ωB97M-V/SMD//B3LYP-D4 gives the first intermediate in the aqueous cleavage of the Si-Ge bond of Si(GeH3)2(OH)-GeH3 (a cluster model of SiGe) by F⁻ with NH4⁺ (3 further explicit waters, etchant at 1 mol/L, its parts already together, associative path; at this point: adduct) a Si(central)–Ge(leaving) Wiberg index of 0.90, a charge of the central Si in Knizia's intrinsic atomic orbital scheme of 0.90 e, an IAO partial charge of the leaving germanium atom of 0.13 e and a Wiberg bond index of the newly formed Si–F bond of 0.37.
ωB97M-V/SMD//B3LYP-D4 gives the transition state in the aqueous cleavage of the Si-Ge bond of SiH(GeH3)2-GeH3 (a cluster model of SiGe) by HF with H3O⁺ (3 further explicit waters, etchant at 1 mol/L, its parts already together, direct path with no adduct; at this point: Si-F forms, Si-Ge breaks and 3 H transfers) a Si(central)–Ge(leaving) Wiberg index of 0.16, a charge of the central Si in Knizia's intrinsic atomic orbital scheme of 0.71 e, an IAO partial charge of the leaving germanium atom of -0.27 e and a Wiberg bond order of the Si–F bond being formed of 0.52.
ωB97M-V/SMD//B3LYP-D4 predicts that the first transition state in the aqueous oxidation of the Si-Ge bond of Si(GeH3)3-GeH3 (a cluster model of SiGe) by H2O2 with F⁻ (3 further explicit waters, etchant at 1 mol/L, its parts already together, multistep oxidation; at this point: Si-O forms and 2 H transfers) has a Si(central)–Ge(leaving) Wiberg index of 0.97, a charge of the central Si in Knizia's intrinsic atomic orbital scheme of 0.18 e, an IAO partial charge of the leaving germanium atom of 0.24 e and a Wiberg bond order of the Si–O bond being formed of 0.17.